Simulation summary

We ran harmonic transition-state theory on RPBE//rev-vdW-DF2 on the reaction Ir(EtCp)(cod)* + O* → Ir(cyclo[C(CHCH3)CHCHCHCH])(cod)* + OH* on Ir(211) precovered with 7.7 O per nm² (1.82 nm² cell, cod: 1,5-cyclooctadiene) (remark: may be too fast, as any rise to the separated fragments isn't counted) and found that its lg(k$_{f}$/s⁻¹) at 200 °C, site-normalised, unit coverages is 9.0, its lg(k$_{f}$/s⁻¹) at 300 °C, site-normalised, unit coverages is 9.8 and its lg(k$_{f}$/s⁻¹) at 400 °C, site-normalised, unit coverages is 10.3. When the reaction RuCp2* + O* → Ru(cyclo[CCHCHCHCH])(Cp)* + OH* on Ru(0001) precovered with 10.1 O per nm² (supercell area of 1.59 nm²) is calculated with harmonic transition-state theory on r2SCAN+rVV10//rev-vdW-DF2 (remark: the same calculation in rev-vdW-DF2 missed its lab check on clean surfaces' barriers; the barrier may be too high, as the path starts above the reactants' lowest state; may be too fast, as any rise to the separated fragments isn't counted), the lg(k$_{f}$/s⁻¹) at 200 °C, site-normalised, unit coverages is -2.1, the lg(k$_{f}$/s⁻¹) at 300 °C, site-normalised, unit coverages is 0.4 and the lg(k$_{f}$/s⁻¹) at 400 °C, site-normalised, unit coverages is 2.2.